With r2SCAN, we obtain for Cu2O (Pn-3m) (+6.75% shear strain between [110] and [001]) a computed energy gap of 0.73 eV. Experimentally, unstrained Cu2O (Pn-3m) has a band gap of 2.2 eV (0 K). Calculations on Mg3SnGe5P6 (Cm) with MS0 yield a density of states within about 0.4 eV of the Fermi energy of 0.232 states/eV per atom. Calculations on Y₅Se₇ (C2/m) with r2SCAN yield a density of states within about 0.4 eV of the Fermi energy of 0.200 states/eV per atom. Calculations on ordered Si₀.₅Ge₀.₁₂₅Sn₀.₃₇₅ (P3m1) (+1.6% biaxial strain in the (0001) plane, other dimensions held) with PBEsol yield a density of states within about 0.2 eV of the Fermi energy of 0.037 states/eV per atom, an energy relative to the unstrained structure of 6.152 meV per atom and an average in-plane stress (σ_xx + σ_yy)/2 (tensile > 0) of 2.406 GPa.